CdSn4Se5 (I4/m)
functional: PET-OMAD-S (machine-learned potential)
cell volume per atom: 25.5 Å³/atom